{"compound": "SiOCH model surface of methylated a-SiO2 (2.8 Si-CH3/nm², 1.4 OH/nm²)", "system": "reaction CF3COOH → C2HO2F3(CH3)* (in which the surface's Si-C bond parts, with what it took from the surface in brackets), A = 1.45 nm², P = 10 Pa", "method": "transition-state theory on ωB97M-V//r²SCAN+rVV10", "remark": "r2SCAN+rVV10 missed its lab check on sticking probabilities; one patch of a glass that a learned potential made; the slab may have a lower form; with estimated vibrations", "log10 of the rate constant of the reaction from the adsorbed state in s⁻¹ (250 °C)": -15.1}